First-principles data

Er2NiSn6 (Amm2)
functional: r²SCAN
density: 8.40 g cm⁻³
energy relative to competing phases: 27 meV per atom
total density of states (TDOS) at E_F: 0.22 per eV per atom

In2ThI6 (P2_1/c)
functional: r2SCAN+rVV10
density: 5.33 g cm⁻³
energy relative to competing phases: 0 meV per atom
E_coh: 3.27 eV per atom

Ba2InSbTe5 (Cmc2_1)
functional: r2SCAN+rVV10
density: 5.82 g cm⁻³
energy relative to competing phases: -12 meV per atom
E_coh: 3.60 eV per atom
experiment: Ba2InSbTe5 (orthorhombic): density = 6 g/cm³ (153 K, calculated from X-ray cell)

KBiF6 (R-3m)
functional: r²SCAN
density: 4.62 g cm⁻³
energy relative to competing phases: 9 meV per atom
E_coh: 3.43 eV per atom

Ba2MgSeO6 (Fm-3m)
functional: r2SCAN+rVV10
density: 6.29 g cm⁻³
energy relative to competing phases: 15 meV per atom
E_coh: 4.93 eV per atom

CsLuCdTe3 (Cmcm)
functional: r2SCAN+rVV10
density: 6.16 g cm⁻³
energy relative to competing phases: -13 meV per atom
E_coh: 3.61 eV per atom
experiment: density = 6.106 g/cm³ (orthorhombic, X-ray density)

UAl3Si (Cmmm)
functional: r²SCAN
density: 6.40 g cm⁻³
energy relative to competing phases: 38 meV per atom
total density of states (TDOS) at E_F: 0.60 per eV per atom

SrLaAl6 (P-6m2)
functional: r²SCAN
density: 3.49 g cm⁻³
energy relative to competing phases: 49 meV per atom
E_coh: 3.74 eV per atom
total density of states (TDOS) at E_F: 0.41 per eV per atom

Sr3Ge2O7 (I4/mmm)
functional: r²SCAN
density: 5.93 g cm⁻³
energy relative to competing phases: 76 meV per atom
E_coh: 5.33 eV per atom

RbBF4 (Pnma)
functional: r²SCAN
density: 3.15 g cm⁻³
energy relative to competing phases: -299 meV per atom
E_coh: 5.00 eV per atom

TlGaF4 (Cmcm)
functional: r2SCAN+rVV10
density: 6.79 g cm⁻³
energy relative to competing phases: 7 meV per atom
E_coh: 4.15 eV per atom

Ba(N3)2 (P2_1/m)
functional: r²SCAN
density: 3.23 g cm⁻³
energy relative to competing phases: 61 meV per atom
E_coh: 4.63 eV per atom
experiment: density = 3.22 g/cm³

SnMo6S8 (P2/m)
functional: r²SCAN
density: 5.96 g cm⁻³
energy relative to competing phases: 247 meV per atom
E_coh: 4.58 eV per atom
total density of states (TDOS) at E_F: 0.38 per eV per atom

Ca3MgV2O9 (P-3c1)
functional: r²SCAN
density: 3.94 g cm⁻³
energy relative to competing phases: 67 meV per atom
E_coh: 5.85 eV per atom

LaPtGeSi2 (P4/nmm)
functional: r²SCAN
density: 8.15 g cm⁻³
E_coh: 5.37 eV per atom
total density of states (TDOS) at E_F: 0.175 per eV per atom

Na2SrGeO4 (P-42_1c)
functional: r²SCAN
density: 4.09 g cm⁻³
energy relative to competing phases: 39 meV per atom
E_coh: 4.61 eV per atom